Simulation summary

* AuCl$_2$IK$_3$Rb (space group No. 6): DFT-PBEsol G$_{VRH}$ 7.27 GPa, Hill Young's modulus E$_H$ 18.70 GPa, highest zone-center phonon frequency of the computed cell 143.3 cm⁻¹, formation energy referenced to the P2/m phases of Rb$_4$AuICl$_2$ and K$_4$AuICl$_2$ 3.813 meV per atom, Poisson's ratio (Voigt–Reuss–Hill average) 0.285, longitudinal sound velocity v$_l$ (polycrystalline) 2.654 km s⁻¹
* Ga$_4$AlAs$_5$ (gallium aluminum arsenide) (space group No. 82): PET-OMAD-S (machine-learned potential) G$_{VRH}$ 37.08 GPa, Hill Young's modulus E$_H$ 93.31 GPa, Poisson's ratio (Voigt–Reuss–Hill average) 0.258, empirically predicted hardness H$_V$ 5.599 GPa, longitudinal sound velocity v$_l$ (polycrystalline) 4.788 km s⁻¹, S-wave velocity of the polycrystalline material 2.734 km s⁻¹
* gallium(III) arsenate (space group No. 65): PET-OMAD-S (machine-learned potential) G$_{VRH}$ 105.9 GPa, Hill Young's modulus E$_H$ 268.4 GPa, Poisson's ratio (Voigt–Reuss–Hill average) 0.268, longitudinal sound velocity v$_l$ (polycrystalline) 7.535 km s⁻¹, S-wave velocity of the polycrystalline material 4.243 km s⁻¹, Θ$_D$ (elastic) 656.3 K
* Ca2SrTi2O7 (space group I4/mmm): MACE-MPA-0 (machine-learned potential) G$_{VRH}$ 89.71 GPa, Hill Young's modulus E$_H$ 225.4 GPa, C$_{11}$ 275.6 GPa, C$_{12}$ 80.63 GPa, C$_{13}$ 99.80 GPa, C$_{33}$ 275.7 GPa